First-principles data

[MS-PBEl] Ta₅NbW₆ (Immm), (001) face, 20.4 Å thick film: work function Φ = 4.70 eV
[mTASK] Sb2SeTe2, neutral Sb vacancy (next to 2 Se and 4 Te) in a sheet, 20-atom cell (remark: doubtful): work function Φ = 4.83 eV
[LDA] Mg₂TaPt₃ (P4/mmm), (101) face, 11.1 Å thick film: work function Φ = 4.51 eV
[LDA] SnGeTe3 (P-31m), sheet, 2 layers: work function Φ = 4.96 eV
[r2SCAN] Nb₂RuAl₃, (10-10) thin film, around 13 Å in thickness, indices relative to the ordered structure's axes, outermost Al exchanged for Ge: work function Φ = 4.02 eV
[HSE06] WPd₄, (001) thin film, slab thickness of about 8 Å: work function Φ = 4.83 eV
[r2SCAN+SOC] PdTe₅ (P2/m), (100) face, 15.3 Å thick film: work function Φ = 4.83 eV
[HSE06] Ta₈Pt (Fmmm), (001) face, 6.8 Å thick film: work function Φ = 4.83 eV
[r2SCAN] Pt₆Cu₅As (Immm), (001) face, 17.6 Å thick film: work function Φ = 5.12 eV
[HSE06] Ir4InSe8 (F-43m), (001) surface, 5.3 Å film: work function Φ = 4.88 eV
[HISS] CoIn (P6/mmm), (10-11) face, 10.4 Å thick film: work function Φ = 3.98 eV
[r2SCAN] La2PAs (R-3m), (11-20) surface, 6.4 Å film: work function Φ = 3.36 eV
[r2SCAN] ZrRh₂, (100) thin film, slab thickness of about 11 Å: work function Φ = 3.86 eV
[optB88-vdW] Nb₆CN₂, (10-10) thin film, around 9 Å in thickness, indices relative to the ordered structure's axes, outermost Nb exchanged for Ti: work function Φ = 3.19 eV
[PBEsol] AgCuAu₂Sn₂ (Cmme), (110) face, 10.6 Å thick film: work function Φ = 4.44 eV
[LDA] CsCo2P2 (I4/mmm), (100) surface, 5.5 Å film: work function Φ = 3.45 eV